Simulation summary

methylated amorphous SiO2 (a model of SiOCH), with 2.8 Si-CH3 and 1.4 OH per nm², carrying the product of O-H* + Ru(dmbd)(CO)3 → O-Ru(CO)3(dmbd·H)*, reaction Ru(CO)3(dmbd·H)* + H2 → RuH(CO)3(dmbd·H)* + H* (with that H on an atom that held the fragment), 1.45 nm² cell by rev-vdW-DF2//r²SCAN+rVV10 (remark: not checked against measurements; one patch of a glass that a learned potential made; the slab may have a lower form) → activation barrier (from the adsorbed state) 1.24 eV, transition-state energy (relative to the separated reactants) 1.16 eV, reaction energy (from the separated reactants to the adsorbed products) 0.48 eV